Calculated properties

r²SCAN on HSE06 geometries gives the (Ti_Hf + Zr_Hf) complex in HfO2 (Pca2_1) (q = -1, S = 1/2, approximately C1 symmetry) (remark: the electron may be partly the host's own) a net spin on all the Hf atoms of 0.02 electrons, a net spin on all the O atoms of 0.07 electrons, a net spin on all the Ti atoms of 0.89 electrons and a net spin on all the Zr atoms of 0.01 electrons.